Computed values

At the r2SCAN level, Sn2Rh2Sr (space group I4/mmm) shows an elastic constant C11 of 133 GPa, an elastic constant C12 of 66.5 GPa, an elastic constant C13 of 59.3 GPa, an elastic constant C33 of 112 GPa, an elastic constant C44 of 40.3 GPa and an elastic constant C66 of 52.7 GPa.